- (0001)-oriented hcp Pb surface [P63/mmc], d_slab = 8.8 Å: PBEsol mean distance to the nearest neighbour 3.439 Å, distance between the film's outermost nuclei 5.756 Å, shortest distance between two atoms 3.439 Å
- CoNiIn2 [P4/mmm], (110) surface, 8.6 Å film: LDA mean distance to the nearest neighbour 2.589 Å, distance between the film's outermost nuclei 6.811 Å, shortest distance between two atoms 2.527 Å
- (11-20)-oriented InGaAsSb surface [P3m1], d_slab = 6.4 Å: LDA mean distance to the nearest neighbour 2.534 Å, distance between the film's outermost nuclei 5.067 Å, shortest distance between two atoms 2.422 Å
- BO2N [Pmm2], sheet, 2 layers: PBE+D3(BJ) mean distance to the nearest neighbour 1.442 Å, height between the outermost atoms 8.186 Å, mean spacing of the layers 5.559 Å
- MnAs [Pnma], (001) surface, 6.0 Å film: PBEsol mean distance to the nearest neighbour 2.375 Å, distance between the film's outermost nuclei 5.306 Å, shortest distance between two atoms 2.333 Å
- indium selenide InSe [R3m], 2D slab, 2-layer slab: PBE+D3(BJ) mean distance to the nearest neighbour 2.656 Å, height between the outermost atoms 13.70 Å, mean spacing of the layers 8.325 Å
- SrBi3 intermetallic [Pm-3m], (111) surface, d_slab = 14.4 Å: PBEsol mean distance to the nearest neighbour 3.437 Å, distance between the film's outermost nuclei 11.45 Å, shortest distance between two atoms 3.398 Å
- TaAg3 [Pm-3m], (111) surface, 7.2 Å film: PBE mean distance to the nearest neighbour 2.875 Å, distance between the film's outermost nuclei 4.723 Å, shortest distance between two atoms 2.826 Å
- HfSiSe [P4/nmm], (100) surface, 8.9 Å film: PBE mean distance to the nearest neighbour 2.622 Å, distance between the film's outermost nuclei 7.202 Å, shortest distance between two atoms 2.501 Å
- titanium tin antimonide Ti3Sn2Sb2 [C2/m], (100) surface, d_slab = 13.1 Å: PBEsol mean distance to the nearest neighbour 2.755 Å, distance between the film's outermost nuclei 11.56 Å, shortest distance between two atoms 2.733 Å
- (10-10)-oriented Ti3CN2 surface [P-3m1], d_slab = 5.2 Å: PBE mean distance to the nearest neighbour 1.936 Å, distance between the film's outermost nuclei 4.016 Å, shortest distance between two atoms 1.903 Å
- (100)-oriented CrB-type YSi surface [Cmcm], d_slab = 6.4 Å: PBE mean distance to the nearest neighbour 2.685 Å, distance between the film's outermost nuclei 4.274 Å, shortest distance between two atoms 2.406 Å
- (11-20)-oriented rhombohedral LiNbO3 surface [R3c], d_slab = 5.1 Å: PBEsol mean distance to the nearest neighbour 1.853 Å, distance between the film's outermost nuclei 4.733 Å, shortest distance between two atoms 1.785 Å
- (11-20)-oriented MgGeN2 surface [R3m], d_slab = 8.0 Å: PBEsol mean distance to the nearest neighbour 1.857 Å, distance between the film's outermost nuclei 6.896 Å, shortest distance between two atoms 1.727 Å
- tantalum niobium nitride TaNbN2 [Imm2], (100) surface, d_slab = 4.4 Å: PBEsol mean distance to the nearest neighbour 2.094 Å, distance between the film's outermost nuclei 2.793 Å, shortest distance between two atoms 2.039 Å
- rock-salt ZnO [Fm-3m], (110) surface, 7.5 Å film: PBEsol mean distance to the nearest neighbour 2.057 Å, distance between the film's outermost nuclei 5.911 Å, shortest distance between two atoms 2.037 Å